We ran HSE on a (001)-oriented YAl surface (Cmcm, no. 63) (6.6 Å film) and found that its WF is 3.46 eV.

When a (010)-oriented Pt₂B surface (Fddd, no. 70) (10.7 Å film) is calculated with rVV10, the WF is 5.54 eV.

We ran GGA-PBEsol on a (110)-oriented Sc₄TiIr₅ surface (P4/mmm, no. 123) (4.4 Å film) and found that its WF is 4.02 eV.

When a (100)-oriented YTi₂Co₂ surface (I4/mmm, no. 139) (8.2 Å film) is calculated with HISS, the WF is 3.60 eV.

We ran GGA-PBEsol on a (11-20)-oriented Sc₂InSe surface (P6₃/mmc, no. 194) (7.3 Å film) and found that its WF is 3.22 eV.

We ran HSEsol on a (111) film of Pd2Ni6N (about 8 Å thick (on the ordered crystal's own axes), with V for the outermost Ni) (remark: doubtful: this k-mesh is coarse for a metal) and found that its WF is 5.03 eV.

When an atomically thin sheet of PtV₂Se₆ (C2/m, no. 12) (2 layers) is calculated with HISS (remark: doubtful: this k-mesh is coarse for a metal), the WF is 6.22 eV.

We ran optB88-vdW on a (101)-oriented Hf₄CuGa surface (P4/mcc, no. 124) (6.1 Å film) and found that its WF is 3.92 eV.